Computed values

Within G0W0 with spin-orbit coupling, Ba2MgO6Po (Fm-3m) is found to have a calculated band gap of 2.6 eV.
Within DFT-PBE, GdPt5 (F-43m) is found to have a calculated band gap of 0.0 eV.